Computed values

bare Cu(111) surface, reaction [C2H5O]* + Hf(NEtMe)4 → NEtMe* + [C2H5O]Hf(NEtMe)3 (Hf(NEtMe)4 = tetrakis(ethylmethylamido)hafnium) at a full inhibitor layer of ethanol (bound by EtOH → C2H5O* + ½ H2; 4.7 per nm²), supercell area of 1.48 nm²
functional: optB88-vdW//r2SCAN+rVV10
remark: not checked against measurements; from a constrained structure, not a true saddle
ETS − E(separated reactants): -0.05 eV
activation energy from the adsorbed state: 0.92 eV

isolated Y⁰–Nb⁰ atom pair, most stable electronic state found within the spin-unrestricted approach
functional: scalar-relativistic r2SCAN
remark: the basis may hold a barely bound electron too tightly
expectation value of the S² operator with the atoms 0.35 Å apart: 1.00

TiN(111) with a complete O monolayer at the would-be N positions and 1/3 ML of H bound to O, surface O atom (bonded to H and 3 Ti; donating an H bond to O, donating an H bond to S; 0.1 Å below the adsorbate-free surface's top heavy atom) beside reacted MeSO3H (split into CH3O3S (with no bond to the surface) and H (on O)), θ = 1.08 nm⁻²
functional: RPBE ΔSCF on r2SCAN+rVV10 geometries
remark: its lab check passed, but had no case like this; an idealized termination; other products may be lower
O 1s core-level binding energy relative to EF (calibrated against one experimental peak): 531.26 eV

ZrO2 in the amorphous state, one Ne atom, at the migration bottleneck of one glass model, inside a ring with 4 Zr and 4 O members, centred 0.75 Å from the nearest atom before gas insertion, tightest contact 2.28 Å from guest Ne to host O
functional: r2SCAN+rVV10
remark: a learned potential made the glass; bonds of the glass change
hop distance over the barrier: 5.0 Å
Δr_max of the glass atoms (initial to final state of the jump): 3.1 Å
diffusion barrier of that individual hop from its less stable site, with coarser settings: 1.33 eV
energy barrier for that single jump from its lower-energy side at coarser settings: 2.50 eV

gas-phase dissociative ionization e⁻ + IrCp(NH3) → Ir(NH3)⁺ + Cp + 2 e⁻
functional: B2GP-PLYP-D3(BJ)//ωB97X-D3(BJ)
remark: not checked against measurements
thermochemical threshold at 0 K: 10.58 eV

amorphous SiO2 surface bearing 4.1 OH groups per nm², reaction O-H* + HfCl4 → O-HfCl3* + HCl at a full inhibitor layer of tris(dimethylamino)(methyl)silane (bound by SiMe(NMe2)3 + H* → SiC5H15N2* + C2H7N; 1.4 per nm²), 1.45 nm² surface unit cell, gas-phase pressure of 10 Pa
functional: transition-state theory on optB88-vdW//r2SCAN+rVV10
remark: not checked against measurements; one patch of a glass that a learned potential made; the slab has a lower form; with estimated vibrations
Ea(from adsorbed state, 250 °C) in the Arrhenius rate law: 0.70 eV
common logarithm of the forward reaction rate coefficient (per second, from the adsorbed state) at 250 °C: 6.4
log10 of the fraction of impinging molecules that react at 250 °C: -2.8

amorphous In-Ga-Zn oxide (In:Ga:Zn = 2:1:2), O atom (bonded to 2 In and 1 Ga; 3.39 Å from the defect) at an O vacancy holding one H (charge -1; as H on metal; the missing O was bonded to 1 In, 1 Ga and 1 Zn; nearest metals Ga at 1.9 Å, Zn at 1.9 Å, In at 2.2 Å, In at 3.5 Å and Ga at 3.5 Å)
functional: LAK on r2SCAN geometries
remark: such values missed their lab check; a learned potential made the glass; it may ionize in a larger cell; metals trap two of the electrons, and in HSE06 such forms are almost never as stable as charge +1
nuclear quadrupole coupling constant C_Q of ¹⁷O: 5.13 MHz

gas-phase dissociation AlMe2(OEt) → AlMe2 + OEt
functional: B2GP-PLYP-D3(BJ)//ωB97X-D3(BJ)
remark: not checked against measurements; a structure keeps a stray imaginary mode
ΔE_diss(0 K): 5.00 eV

amorphous TiO2 surface bearing 4.1 OH groups per nm², reaction O-H* + HfCl4 → O-HfCl3* + HCl at a full inhibitor layer of 3-hexyne (bound by hexyne + H* → C6H11*; 2.7 per nm²), 1.46 nm² surface unit cell, gas-phase pressure of 10 Pa
functional: transition-state theory on rev-vdW-DF2//r2SCAN+rVV10
remark: not checked against measurements; a higher saddle may lie on the way; an unconfirmed saddle; one patch of a glass that a learned potential made; the rate leaves out the wait in a deeper state, so may be far too fast; with estimated vibrations
Ea(from adsorbed state, 250 °C) in the Arrhenius rate law: 0.81 eV
common logarithm of the forward reaction rate coefficient (per second, from the adsorbed state) at 250 °C: 5.3
base-10 logarithm of the reverse rate coefficient in s⁻¹ at 250 °C: 12.7
log10 of the fraction of impinging molecules that react at 250 °C: 0.0

a-InGaZnO4 model prepared by cooling at 3 K/ps, O atom (neighbours Zn at 1.86 Å (which has 4 O), In at 2.06 Å (6 O), In at 2.09 Å (6 O)), quenched structure 1, no defects, broadening of 1 eV, energy axis shifted so the ZnO peak matches experiment
functional: r2SCAN with half a core hole
remark: not checked against measurements; a learned potential made the glass
O K-edge XAS peak cross-section (1st of 4 peaks): 1.13 Mb
X-ray absorption cross-section σ at the 2nd of 4 O K-edge peaks: 0.75 Mb
O K-edge XANES peak cross-section (peak 3 of 4): 0.69 Mb
O K-edge XAS peak cross-section (peak 4 of 4): 0.62 Mb

gas-phase dissociative ionization e⁻ + PdH(acac) → PdH⁺ + acac + 2 e⁻, acac: acetylacetonato
functional: B2GP-PLYP-D3(BJ)//ωB97X-D3(BJ)
remark: not checked against measurements
thermochemical threshold at 0 K: 11.32 eV

acidic hydrolysis of SiH2(SiH3)–F (a cluster model for Si after halogen-based etching) at its Si–F bond by H3O⁺ in water, associative pathway, 3 additional explicit waters, etchant concentration 1 mol/L
functional: ωB97M-V/SMD//B3LYP-D4
remark: this method missed its lab check; no saddle was found, so a constrained structure stands in for it; probably too high, as the hydronium must stay beside the bond
Gibbs free energy change at 25 °C from the separated reactants to transition state 1 (Si-O bond-forming step): 54.7 kJ mol⁻¹

amorphous HfO2 surface bearing 6.7 OH groups per nm², reaction C4H10N* + H* → BuNH2 at a full inhibitor layer of butylamine (bound by BuNH2 + OH* → C4H10N* + H2O; 4.2 per nm²), supercell area of 1.19 nm²
functional: r2SCAN+rVV10
remark: this method missed its lab check on layers' densities and losses; one patch of a glass that a learned potential made
activation energy barrier: 0.71 eV
reaction energy before product desorption: 0.14 eV
ΔEr (gaseous product desorbed): 1.07 eV
energy of desorption of the volatile product: 0.93 eV

O(2×1)/Mo(110) with threefold-hollow adsorption at θ_O = 0.5, surface Mo atom (bonded to O and 10 Mo, and to F of the adsorbate; 1.1 Å below the adsorbate-free surface's top heavy atom) beside intact adsorbed HF, θ = 0.89 nm⁻²
functional: r2SCAN+rVV10
remark: at best metastable, as a reacted form is lower
d_Mo-O: 2.15 Å
minimum bond distance r_min(Mo–Mo): 2.58 Å
maximum bond distance r_max(Mo–Mo): 3.21 Å
interatomic distance of the Mo-F bond (substrate to adsorbate): 2.39 Å

Al in Fm-3m, N_i-S_Al defect pair (S off-center), 108-site supercell, N–S distance 3.40 Å, no shared host neighbors, N coordinated by 4 Al and S by 3 Al
functional: PBEsol on rescaled r2SCAN geometries
remark: not checked against measurements; takes r2SCAN's k-mesh correction, which is too large for this functional; may include binding to the vacancy beside S
binding energy Eb (positive values indicate an attractive interaction): -0.446 eV

Ge(100)-(2×1), with one H on each dimer atom, band of the skeletal bend at Mo bonded to Cl, Ge and two O (one mode per cell) at the reacting site after the step Ge-H* + MoO2Cl2 → Ge-MoO2Cl* + HCl, 1.3 nm² cell
functional: r2SCAN+rVV10
remark: not checked against measurements; this method's intensities are noisy on Si and Ge, and weak ones by twofold or more; the product may have lower forms
IR intensity per cell with the field normal to the surface: 0.2 km/mol

monoclinic Ga2O3, phosphorus substitutional on gallium, at the 4i position with 4 O nearest neighbours, average bond length 1.85 Å, under the growth conditions giving the lowest formation energy, Δμ(P) = -0.64 eV, Δμ(Ga) = -0.41 eV vs. the elemental references
functional: r2SCAN with HSE06 band edges
remark: not checked against measurements
charge-state +2 formation energy (EF at the VB maximum): -5.71 eV
defect formation energy E^f for a mid-gap Fermi level: -1.51 eV

the aqueous cleavage of the As-O bond of As(OH)2-OAs(OH)2 (a cluster model of the native oxide of a III-V compound of As) by water, 3 further explicit waters, in pure water, associative path
functional: ωB97M-V/SMD//B3LYP-D4
remark: this method missed its lab check; no saddle was found, so a constrained structure stands in for it; in ωB97M-V/SMD it lies below a neighboring minimum, so is no barrier from that side
Gibbs energy of the As–O cleavage transition state (TS2) at 25 °C measured from the reactants at infinite separation: 82.7 kJ mol⁻¹

reaction in which H2O2 oxidises the Ge–Ge bond of the germanium model fragment GeF3-GeH3 in an aqueous medium, 3 additional explicit water molecules, 1 M etchant, stepwise oxidation
functional: LC-ωPBE-D3(BJ)/SMD//B3LYP-D4
remark: this method missed its lab check; B3LYP-D4 and ωB97M-V disagree, so the saddle may be misplaced; ωB97M-V's barriers for Ge and SiGe are far above those from measured etch rates
overall free-energy barrier ΔG‡ (25 °C, largest climb from the reactants or any earlier minimum): 120.6 kJ mol⁻¹
log10 of the Eyring rate constant per bond (s⁻¹) at 25 °C and 1 M etchant: -8.3

Sb_6 cluster on bare TaN(100) with a distorted cubic structure of the substrate, minimum-energy configuration found, non-reacted with the surface
functional: r2SCAN+rVV10
remark: this method missed its lab check; the slab's magnetism may be an artefact; a soft, vacancy-free slab, unlike the real crystal
average adatom–adatom binding energy per atom of the cluster, isolated-adatom reference (positive = attractive): 0.51 eV
cluster binding energy per atom with respect to atoms in vacuum (> 0 if bound): 3.46 eV
splitting energy into 4-atom + 2-atom adsorbed clusters: 0.21 eV
splitting energy into 3-atom + 3-atom adsorbed clusters: 0.49 eV

the reaction CH2CHCHCO* + O* → CHCHCHCO* + OH* on Ru(0001)
functional: rev-vdW-DF2
remark: this method missed its lab check
activation energy relative to the separately adsorbed reactants: 1.63 eV

an isolated pair of neutral Na and Sb atoms, lowest electronic state found, relative to the separate atoms
functional: scalar-relativistic CCSD(T)
remark: not checked against measurements
energy relative to the separated atoms at R = 1.8 Å: 5.141 eV
energy relative to the separated atoms at R = 2 Å: 2.385 eV
energy relative to the separated atoms at R = 2.2 Å: 0.583 eV
energy relative to the separated atoms at R = 2.4 Å: -0.409 eV
energy relative to the separated atoms at R = 2.6 Å: -0.894 eV

amorphous phase of In-Ga-Zn-O with 1:1:4 cation stoichiometry, Ga atom (bonded to 4 O; 3.53 Å from the defect) at interstitial H (charge -1; as a hydroxyl; nearest metals Zn at 2.2 Å, Zn at 2.7 Å, In at 2.7 Å, Zn at 2.7 Å and Zn at 2.8 Å)
functional: r²SCAN
remark: such values missed their lab check; a learned potential made the glass; it may ionize in a larger cell; metals trap two of the electrons, and in HSE06 such forms are almost never as stable as charge +1
⁷¹Ga quadrupole coupling C_Q (eQV_zz/h): 15.0 MHz
quadrupolar asymmetry parameter ηQ: 0.80

5-layer stack of MoS2 in AbA BaB AcA CaC AcA stacking, stacking sequence read from the bottom up, capital letters denote anions
functional: LDA
remark: not checked against measurements
⟨φ⟩_2 − ⟨φ⟩_1 (layer averages of the electrostatic potential at the atoms, numbered from the lowest layer): 13.7 mV
⟨φ⟩_3 − ⟨φ⟩_2 (layer averages of the electrostatic potential at the atoms, numbered from the lowest layer): -81.5 mV
⟨φ⟩_4 − ⟨φ⟩_3 (layer averages of the electrostatic potential at the atoms, numbered from the lowest layer): -2.5 mV
⟨φ⟩_5 − ⟨φ⟩_4 (layer averages of the electrostatic potential at the atoms, numbered from the lowest layer): -13.0 mV

tetragonal P42/nmc ZrO2 with Si substituting 18.8% of the cations, zero external stress, random alloy modelled by one Zr26Si6O64 SQS
functional: LDA
remark: the same calculation in r2SCAN+rVV10 missed its lab check; the monoclinic phase is strongly distorted; a more distorted form of the stress-free monoclinic phase is lower; the tetragonal cell is distorted, and is tetragonal only on average
total energy relative to monoclinic: -52.5 meV per formula unit

R3m phase of InGaZnO4 with calcium impurities occupying 6.25% of the zinc lattice sites (7.7×10²⁰ per cm³), non-SOC calculation, crystal with distinct Ga and Zn layers, ordered array of charge-neutral dopants, undoped lattice constants from r2SCAN
functional: r²SCAN
remark: the same calculation in HSE06 missed its lab check
theoretical bandgap shift upon doping, measured between the host-like band edges: 0.085 eV

Hf0.5Zr0.5O2 in the monoclinic P21/c structure with 3.12% O-site vacancies, uncompensated, zero external stress, random alloy modelled by one Hf16Zr16O62 SQS
functional: r²SCAN
remark: not checked against measurements
relative energy with respect to the ferroelectric Pca2_1 phase: -44.8 meV per formula unit

the gas-phase ligand exchange SiH2I2 + AlH3 → SiH3I + AlH2I
functional: ωB97M-V//ωB97X-D3(BJ)
remark: not checked against measurements
enthalpy of reaction at 298 K: -74.5 kJ mol⁻¹
reaction Gibbs free energy (T = 100 °C, p = 1 bar): -78.9 kJ mol⁻¹
reaction Gibbs free energy (T = 200 °C, p = 1 bar): -80.2 kJ mol⁻¹
reaction Gibbs free energy (T = 300 °C, p = 1 bar): -81.6 kJ mol⁻¹
reaction Gibbs free energy (T = 400 °C, p = 1 bar): -83.0 kJ mol⁻¹

isolated He⁰–Te⁰ atom pair, b = 0 trajectory on the lowest electronic state found, as a function of relative translational energy
functional: scalar-relativistic ωB97M-V
remark: not checked against measurements
r_min at 1 eV: 2.057 Å
r_min at 3 eV: 1.489 Å
r_min at 10 eV: 1.178 Å
r_min at 30 eV: 0.938 Å
r_min at 100 eV: 0.685 Å
r_min at 300 eV: 0.4653 Å

lone nickel adatom on suspended monolayer 1H-WSe2 with a tungsten monovacancy
functional: RPBE on r2SCAN+rVV10 geometries
remark: the same calculation in r2SCAN+rVV10 missed its lab check
Eb at the lowest-energy site, relative to the free atom (positive = bound): 5.90 eV
energy relative to an adatom on the pristine sheet at its deepest site: -3.89 eV

excess Pt atom in non-crystalline Pd78Cu6Si16, optimized from starting points in the largest free-volume pockets, avg. over sites
functional: r²SCAN
remark: not checked against measurements; a learned potential made the glass
E_sol (ref. bulk Pt): 0.36 eV

the reaction Pt(PF3)4(g) + 1/3 Si3H8(g) → PtSi(s) + 4 PF3(g) + 4/3 H2(g)
functional: r2SCAN+rVV10//rev-vdW-DF2
remark: this method missed its lab check, putting depositions too far uphill
ZPE-uncorrected reaction energy (electronic energies only): 0.90 eV
ΔrG at 200 °C, pi = 1 bar for every gas: -2.13 eV
ΔrG at 300 °C, pi = 1 bar for every gas: -2.70 eV
ΔrG at 400 °C, pi = 1 bar for every gas: -3.25 eV